{"formula": "SiOC(CH3)(CHC(CH3)(O)) surface species on Ru(10-11)", "xc": "rev-vdW-DF2", "d_min(C–Ru), adsorbate C to surface Ru [Å]": 2.11, "d_min(O–Ru), adsorbate O to surface Ru [Å]": 2.18, "d_min(Si–Ru), adsorbate Si to surface Ru [Å]": 2.39, "longest C-C bond length in the adsorbate [Å]": 1.51, "longest intra-adsorbate C-O bond length [Å]": 1.43, "adsorbate O–Si bond length [Å]": 1.69}